First-principles data

Within r2SCAN+rVV10 shifted to the HSE06 gap, K₄H₂S (I4₁/amd) is found to have a refractive index extrapolated to infinite wavelength of 1.67, an electronic part of the relative permittivity (ε_el) of 2.79, a 589 nm refractive index of 1.73, a Δn(λ → ∞) of 0.033, a 589 nm birefringence of 0.043 and an Abbe number of 17.